Simulation summary

* BiSb5Se6Te3 (space group Cm), sheet, 1 layer: LDA (remark: doubtful: it includes the strain energy of another functional's geometry) enthalpy of formation -0.12 eV per atom
* CaNiSi2 (space group P63/mmc): LDA (remark: doubtful: it includes the strain energy of another functional's geometry) enthalpy of formation -0.66 eV per atom
* SrMgIrO6 (space group P312): PBEsol enthalpy of formation -1.56 eV per atom
* Ca4Zn3In (space group I4/mmm): N12 (remark: doubtful: it includes the strain energy of another functional's geometry) enthalpy of formation -0.19 eV per atom
* Y4ScSiTe5 (space group C2/m): HSE06 (remark: doubtful: it includes the strain energy of another functional's geometry) enthalpy of formation -1.49 eV per atom
* WMo3Se4Te4 (space group Cm): PET-OMat-S+D3(BJ) (machine-learned potential) enthalpy of formation -0.42 eV per atom
* Ta2W3Mo4 (space group P-3m1): PET-OMat-S (machine-learned potential) enthalpy of formation -0.12 eV per atom
* Cu2ZnO4 (space group Fd-3m): LDA (remark: doubtful: it includes the strain energy of another functional's geometry) enthalpy of formation -1.05 eV per atom
* Sc3Ga (space group P63/mmc): r2SCAN+SOC enthalpy of formation -0.37 eV per atom
* ThCr2Si2-type BaRu2As2 (space group I4/mmm): r²SCAN enthalpy of formation -0.82 eV per atom
* BaTlAs (space group P3m1): r2SCAN+D4 enthalpy of formation -0.85 eV per atom
* PtSbSe (space group P3m1): r²SCAN enthalpy of formation -0.39 eV per atom
* GeSi13 (space group R3m): PBEsol enthalpy of formation 0.01 eV per atom
* Zr2S3Se (space group Pmn21), atomically thin sheet, 1 ML: r2SCAN+D3(BJ) enthalpy of formation -1.72 eV per atom
* Hf3TiPt6 (space group Amm2): r²SCAN enthalpy of formation -1.15 eV per atom
* TaNbInC (space group P-6m2): PBEsol enthalpy of formation -0.50 eV per atom
* Y4CN (space group Imma): HSE06 (remark: doubtful: it includes the strain energy of another functional's geometry) enthalpy of formation -0.81 eV per atom
* Ba2Ir2AlIn7 (space group P2/m): r²SCAN enthalpy of formation -0.53 eV per atom
* Zr2Nb2CN3 (space group R3m): TM (remark: doubtful: it includes the strain energy of another functional's geometry) enthalpy of formation -1.36 eV per atom
* YTiF6 (space group Fm-3m): PBEsol enthalpy of formation -3.69 eV per atom
* Sr4In2Ga (space group R-3m): r²SCAN enthalpy of formation -0.40 eV per atom
* Ga2Al3BSb2As4 (space group Cm): r²SCAN enthalpy of formation -0.22 eV per atom
* HfZrTi2As2 (space group I4mm): HSE06 (remark: doubtful: it includes the strain energy of another functional's geometry) enthalpy of formation -1.09 eV per atom
* BaRh2Zn (space group R-3m): PBEsol enthalpy of formation -0.25 eV per atom